Calculated properties

We ran DFT-r2SCAN on an orthorhombic CaAuSn(001) slab [Imm2] (terminated by half a plane of Ca over 2 Au and, on the other side, terminated by half a plane of Ca over Ca and 2 Sn) and found that its mean surface excess energy per unit area is 0.97 J/m² and its mean surface stress (fxx + fyy)/2 (tension positive) is -0.3 N/m. When a monoclinic ZnInGeAs₃(201̄) slab [Cm] (terminated by As over Zn and, on the other side, terminated by In over As) is calculated with r²SCAN+rVV10, the mean surface excess energy per unit area is 0.81 J/m² and the mean surface stress (fxx + fyy)/2 (tension positive) is 0.7 N/m. When an orthorhombic Y₃Ag₂Zn₉(011) slab [Immm] (terminated by Zn over Zn and YAgZn and, on the other side, terminated by Zn over YAgZn) is calculated with DFT-r2SCAN, the mean surface excess energy per unit area is 1.26 J/m² and the mean surface stress (fxx + fyy)/2 (tension positive) is 0.6 N/m. We ran DFT-r2SCAN on a tetragonal Ag₂GaBSe₄(101) slab [I4̄] (terminated by Ag over Se and, on the other side, terminated by Se over B) and found that its mean surface excess energy per unit area is 0.28 J/m² and its mean surface stress (fxx + fyy)/2 (tension positive) is 0.3 N/m. We ran DFT-r2SCAN on the (100) surface of RhSi3P3 [P21] (ending in half a plane of Si over P, P, Si and Si and, on the other side, ending in half a plane of Si over Si2P) and found that its mean surface excess energy per unit area is 1.46 J/m² and its mean surface stress (fxx + fyy)/2 (tension positive) is 0.6 N/m. We ran DFT-r2SCAN on a L10 TiRh(001) slab (terminated by Rh over Ti and, on the other side, terminated by Ti over Rh) and found that its mean surface excess energy per unit area is 2.30 J/m² and its mean surface stress (fxx + fyy)/2 (tension positive) is 0.4 N/m. We ran DFT-r2SCAN on the (100) surface of Y6In2N [Fm-3m] (ending in Y4N over Y2In2 and, on the other side, ending in Y2In2 over Y4N) and found that its mean surface excess energy per unit area is 1.02 J/m² and its mean surface stress (fxx + fyy)/2 (tension positive) is 1.7 N/m. When the (011) surface of CaNi2O3(O2) [Pmmn] (ending in O over O (out of NiO) and Ca and, on the other side, ending in O over Ni (out of NiO), O and NiO) is calculated with DFT-r2SCAN, the mean surface excess energy per unit area is 0.78 J/m², the surface LUMO depth below the bulk conduction band minimum is 0.14 eV and the mean surface stress (fxx + fyy)/2 (tension positive) is -0.2 N/m. When a monoclinic Zn₃Te₂Se(101) slab [Cc] (terminated by Zn over ZnTe₂Se) is calculated with r²SCAN+rVV10, the mean surface excess energy per unit area is 0.46 J/m² and the mean surface stress (fxx + fyy)/2 (tension positive) is 0.4 N/m. When a hexagonal NdZnSn(0001) slab [P6₃/mmc] (terminated by Nd over Zn and, on the other side, terminated by Zn over Sn) is calculated with DFT-r2SCAN, the mean surface excess energy per unit area is 1.32 J/m² and the mean surface stress (fxx + fyy)/2 (tension positive) is -0.1 N/m. We ran DFT-r2SCAN on a monoclinic Ba₄SrAu₃(132) slab [Cc] (terminated by Ba₄SrAu₃ over Ba₄SrAu₃) and found that its mean surface excess energy per unit area is 0.48 J/m² and its mean surface stress (fxx + fyy)/2 (tension positive) is 0.2 N/m. When the (10-10) surface of ThNiIn [P-62m] (ending in In over Ni and, on the other side, ending in ThNiIn over In) is calculated with DFT-r2SCAN, the mean surface excess energy per unit area is 1.39 J/m² and the mean surface stress (fxx + fyy)/2 (tension positive) is 1.6 N/m. We ran DFT-r2SCAN on the (11-21) surface of LaMgZn [P-62m] (ending in half a plane of MgZn over La and, on the other side, ending in half a plane of MgZn over 2 Zn) and found that its mean surface excess energy per unit area is 0.97 J/m² and its mean surface stress (fxx + fyy)/2 (tension positive) is 0.6 N/m. We ran DFT-r2SCAN on a monoclinic Zr₄Co₃Rh(001) slab [Pm] (terminated by half a plane of Co over Rh and, on the other side, terminated by half a plane of Co over Zr) and found that its mean surface excess energy per unit area is 1.95 J/m² and its mean surface stress (fxx + fyy)/2 (tension positive) is 1.4 N/m. We ran DFT-r2SCAN on a cubic SiN₂(210) slab [Pa3̄] (terminated by half a plane of N over half a plane of Si, half a plane of N, half a plane of N, half a plane of Si, half a plane of N and N) and found that its mean surface excess energy per unit area is 3.68 J/m², its energy of occupied surface states above the valence band maximum is 1.80 eV, its surface LUMO depth below the bulk conduction band minimum is 2.64 eV and its mean surface stress (fxx + fyy)/2 (tension positive) is 2.5 N/m. We ran DFT-r2SCAN on a cubic Mn₂Fe₂₁B₆(100) slab [Fm3̄m] (terminated by 2 Mn over B and, on the other side, terminated by B over 4 Fe) and found that its mean surface excess energy per unit area is 2.62 J/m² and its mean surface stress (fxx + fyy)/2 (tension positive) is 2.2 N/m.